Sr2RuRhSi2 [P-4m2], Ge substituting for Si, 25% Ge by HLE17 -> density of states within about 0.4 eV of the Fermi level 0.524 states/eV per atom
NiAs-type SnCu [P63/mmc], Pd substituting for Sn, 25% Pd by LDA -> density of states within about 0.4 eV of the Fermi level 0.429 states/eV per atom
tetragonal Ir5In2Sn5 [No. 107], neutral tin vacancy (site 1 of 2), 36-atom cell by PBEsol (remark: doubtful: the average over energy may be far from the value at the Fermi level itself, and can even change the other way) -> density of states within about 0.4 eV of the Fermi level 0.412 states/eV per atom
Na2LiAu3 [P63/mmc], K substituting for Na, 1 in 12 by HSE06 -> density of states within about 0.4 eV of the Fermi level 0.220 states/eV per atom
Au4Pd3 [Immm] by v2-sregTM -> density of states within about 0.4 eV of the Fermi level 0.653 states/eV per atom
orthorhombic HfTiTe4 [No. 74] by r2SCAN -> density of states within about 0.4 eV of the Fermi level 0.340 states/eV per atom
trigonal Co2AlSi2 [No. 164], arsenic incorporated on the cobalt sublattice, 5.56% As by HSE06 -> density of states within about 0.4 eV of the Fermi level 0.138 states/eV per atom
tetragonal Ti5Se4 [No. 87], chlorine incorporated on the selenium sublattice, 1 in 12 by r2SCAN -> density of states within about 0.4 eV of the Fermi level 0.703 states/eV per atom